| formula | symmetry | case | method | nearest-neighbor Ru-Al distance (charge state +2) [Å] | nearest-neighbor Ru-Al distance (charge state +1) [Å] | nearest-neighbor Ru-Al distance (charge state 0) [Å] | nearest-neighbor Ru-Al distance (charge state -2) [Å] |
|---|---|---|---|---|---|---|---|
| InAl3As4 | P-43m | interstitial Ru, an ordered alloy | r²SCAN | 2.57 | 2.55 | 2.51 | 2.45 |